Computed values

[DFT-PBE] CuPtInPb (F-43m): cell volume per atom = 20.2 Å^3/atom
[DFT-r2SCAN] ZrTa2C3 (Immm): cell volume per atom = 11.7 Å^3/atom
[DFT-PBE] CsRbHfF6 (P3m1), +2% uniaxial strain along [11-20]: cell volume per atom = 20.1 Å^3/atom
[DFT-PBE] PbTiO2S (P4/mmm): cell volume per atom = 15.7 Å^3/atom